Simulation summary

Q: What does PBE0-D3(BJ)//ωB97X-D3(BJ) give for gaseous SnMe3(CH2Ph) (name: (benzyl)trimethyltin) (remark: not checked against measurements; the ion is at best metastable)?
A: The adiabatic electron affinity (EA_a) is -0.32 eV and the negative-ion vertical detachment energy is 0.82 eV.

Task: estimate the transition-state theory on r²SCAN+rVV10 result for HfCl4 adsorbed on a full inhibitor layer of butylamine (bound by BuNH2 → C4H10N* + ½ H2; 6.1 per nm²) on clean (111) surface of copper (10 Pa gas pressure, 1.48 nm² cell) (remark: not checked against measurements; with estimated vibrations).
Answer: log10 of the equilibrium fractional coverage by the intact molecule at 250 °C, ignoring reactions -10.6